We ran r2SCAN on HSE06 geometries on Ga-site Mn neighboring Ga-site Be in hexagonal gallium(III) nitride (charge +1, spin 1, about Cs symmetry, nucleus: Ga with 4 N at 1.92 to 2.02 Å, 3.16 Å from the atom with the most spin, mean of 2 alike) (remark: the isotropic part lacks core polarization; in a test radical the isotropic part was over 25% off the all-electron value) and found that its A_iso(⁶⁹Ga) is 37.3 MHz and its anisotropic part (A∥ − a_iso)/2 of the ⁶⁹Ga hyperfine interaction is 2.37 MHz.